DFT results

transition-state theory on rev-vdW-DF2//r²SCAN+rVV10 run on a-SiO2 with a Si-CH3 coverage of 4.1 nm⁻², reaction aniline → NHPh* + H* (by N-H scission, opening one of the surface's Si-O bonds), supercell area 1.45 nm², p_gas = 10 Pa (remark: this method missed its lab check on sticking probabilities; may include the release of crowding strain; one patch of a glass that a learned potential made; the product can fall back, so it assumes a further step that takes 1 s; the saddle covers only part of the step; the slab may have a lower form) finished: base-10 logarithm of the per-site net rate in s⁻¹ at 150 °C, assuming no competing reactions = -11.9, base-10 logarithm of the per-site net rate in s⁻¹ at 250 °C, assuming no competing reactions = -12.2, base-10 logarithm of the per-site net rate in s⁻¹ at 350 °C, assuming no competing reactions = -12.5, base-10 logarithm of the per-site net rate in s⁻¹ at 450 °C, assuming no competing reactions = -12.6